* free-standing Hf0.5Zr0.5O2 slab (parent phase: polar orthorhombic Pca21, orientation: (001), cation layers: 6), polar axis: c, cation order: alternating Hf/Zr planes, H2O uptake per face: 2 per 26 Å² cell, face labels: by as-cut polarization: PBEsol on r2SCAN+rVV10 geometries (remark: not checked against measurements; the film left that phase as it relaxed, and what it became depends on the search) surface excess energy per unit area relative to the parent crystal and gaseous H2O at 0 K, averaged over both sides -0.339 J/m^2, energy with respect to the bulk monoclinic (P21/c) phase and isolated H2O at 0 K -37.4 meV per cation